Calculated properties

Calculations on rhombohedral Cr2Se3 (R-3) with DFT-r2SCAN yield an interband ε2 at 3 eV of 11 and an interband ε2 at 5 eV of 7.9.

With DFT-r2SCAN, we obtain for Pd3Cu2Sn (Cmmm) an interband ε2 at 3 eV of 8.8 and an interband ε2 at 5 eV of 5.8.